{"formula": "hexagonal V₂AlC", "sg": "#194", "case": "cadmium-for-vanadium substitution", "xc": "r²SCAN", "magnetic moment on the Cd atom [μ_B]": 0, "defect relaxation volume [Å3]": 9.1, "minimum Cd-C distance [Å]": 2.35, "minimum Cd-Al distance [Å]": 2.61, "minimum Cd-V distance [Å]": 2.91}